Simulation summary

Q: What does r2SCAN+rVV10 give for one Ar atom in normal-density SiO2 continuous random network generated by bond switching (at one cell's lowest site, centred 2.89 Å from the nearest atom of the undisturbed glass, closest contact Ar to O 2.98 Å) (remark: not checked against measurements; the glass is a bond-switching model)?
A: The E(host + dissolved gas) − E(host) − E(free gas) is -0.18 eV and the zero-point correction to the dissolution energy is 0.01 eV.

Q: What does r2SCAN on r2SCAN+rVV10 geometries give for one Kr atom in methyl-terminated OSG (SiCOH) with Me/Si ≈ 0.67 (Si27C18O45H54 cell) (at one cell's lowest site, centred 2.77 Å from the nearest atom of the undisturbed glass, closest contact Kr to H 2.90 Å) (remark: not checked against measurements; the glass is a bond-switching model)?
A: The E(host + dissolved gas) − E(host) − E(free gas) is -0.03 eV.

Task: estimate the DD-PBE0 on r2SCAN geometries result for a-SiO2 (low density) containing one interstitial Na atom (charge 0, mean over cells' lowest sites) (remark: not checked against measurements; the glass is a bond-switching model; charge or spin leaves the guest in some cells).
Answer: solution energy referenced to the isolated Na atom 0.13 eV

Task: estimate the r2SCAN meta-GGA result for a single interstitial Ru atom in a-Pd80Si20 (relaxed from the largest voids, mean over sites) (remark: not checked against measurements; a learned potential made the glass).
Answer: formation energy with μ_Ru = E(bulk Ru) 1.60 eV